Computed values

r2SCAN+rVV10 predicts that polar orthorhombic (Pca21) ZrO₂ with Ca on 6.25% of the cation sites and compensating vacancies on 3.12% of the O sites ((111) epitaxial film, 0% biaxial strain, alloy modeled by one Zr₃₀Ca₂O₆₂ SQS) (remark: the polar phase is strongly distorted) has a volume per cation site of 34.21 Å³, a mean polar displacement of the anions from their fluorite sites of 0.177 Å and a mean in-plane stress (positive if tensile) of 0.9 GPa.
r2SCAN+rVV10 predicts that cubic zinc-blende AlN with 16.7% of the cations substituted by Be and 16.7% by Ge (stress-free, Al₃₂Be₈Ge₈N₄₈ SQS supercell, one configuration) has a volume per cation site of 20.10 Å³.
r2SCAN+rVV10 predicts that polar orthorhombic (Pca21) Hf0.5Zr0.5O2 with Er on 6.25% of the cation sites and compensating vacancies on 1.56% of the O sites (clamped to the polar phase's (001) plane at +2% biaxial strain, in its own lowest orientation, one quasi-random Hf15Zr15Er2O63 cell) has a volume per cation site of 34.55 Å³ and a mean in-plane stress (positive if tensile) of 5.8 GPa.
r2SCAN+rVV10 predicts that GaN, layered hexagonal, buckling suppressed by constraint, cation-site dopants Li (12.5%) and Zr (25%) (stress-free, Ga₃₀Zr₁₂Li₆N₄₈ SQS supercell, one configuration) has a volume per cation site of 23.79 Å³ and a c/a ratio of 1.335.